With r²SCAN+rVV10, we obtain for a free-standing (101) slab of polar orthorhombic (Pca21) HfO2 with 8 cation layers (polar axis c, with 1 × (F⁻ added on the positive face and H⁺ added on the negative face) per 36 Å² cell) (remark: not checked against measurements) a mean d(M–F_2c) at the P⁺ surface of 2.22 Å, an average Bader charge on F atoms bonded to 2 cations at the positively polarized surface of -0.77 e, a mean d(M–O_2c) at the P⁺ surface of 2.02 Å, an average Bader charge on O atoms bonded to 2 cations at the positively polarized surface of -1.27 e, a mean d(M–O_3c) at the P⁺ surface of 2.15 Å and an average Bader charge on O atoms bonded to 3 cations at the positively polarized surface of -1.31 e.

With r²SCAN+rVV10, we obtain for a free-standing (001) film of 4 cation layers cut from polar orthorhombic (Pca21) Hf0.5Zr0.5O2 (polar axis c, Hf and Zr in alternate planes, with 1 × (F⁻ added on the positive face and O replaced by F on the negative face) per 26 Å² cell) (remark: not checked against measurements) a mean bond distance from F to its 2 nearest-neighbor cations at the surface the polarization points away from of 2.14 Å, an average net Bader charge of F with 2 cation neighbors at the P− surface of -0.77 e, a mean bond distance from O to its 2 nearest-neighbor cations at the surface the polarization points away from of 1.98 Å, an average net Bader charge of O with 2 cation neighbors at the P− surface of -1.20 e, a mean bond distance from O to its 3 nearest-neighbor cations at the surface the polarization points away from of 2.16 Å and an average net Bader charge of O with 3 cation neighbors at the P− surface of -1.35 e.

Calculations on a free-standing (001) slab of polar orthorhombic (Pca21) ZrO2 with 6 cation layers (polar axis c, with 1 × (O replaced by 2 F) on each face per 27 Å² cell, faces named by its polarization as cut) with r²SCAN+rVV10 (remark: not checked against measurements; the film left that phase as it relaxed, and what it became depends on the search) yield a mean bond distance from F to its 2 nearest-neighbor cations at the surface the polarization points away from of 2.14 Å, an average net Bader charge of F with 2 cation neighbors at the P− surface of -0.77 e, a mean bond distance from O to its 2 nearest-neighbor cations at the surface the polarization points away from of 1.95 Å, an average net Bader charge of O with 2 cation neighbors at the P− surface of -1.17 e, a mean bond distance from O to its 3 nearest-neighbor cations at the surface the polarization points away from of 2.11 Å and an average net Bader charge of O with 3 cation neighbors at the P− surface of -1.32 e.